With RPBE at r2SCAN's lattice, we obtain for a pair made of a B atom occupying a Ga lattice site and a S atom occupying a N lattice site (B(Ga)–S(N)) in GaN (Cs geometry, charge q = +1) a ⟨d(B–N)⟩ over 3 N neighbors of the defect B of 1.590 Å.